Computed values

We ran HSE06+D3 on C<sub>14</sub>H<sub>4</sub>S<sub>12</sub> (P2<sub>1</sub>, #4) (under uniaxial strain of -2.4% in the [100] direction) and found that its lattice constant a is 6.329 Å, its lattice constant b is 18.25 Å, its lattice constant c is 9.044 Å, its density is 1.869 g/cm³, its mean distance to the nearest neighbour is 1.432 Å and its shortest distance from S to its first shell of neighbours is 1.731 Å.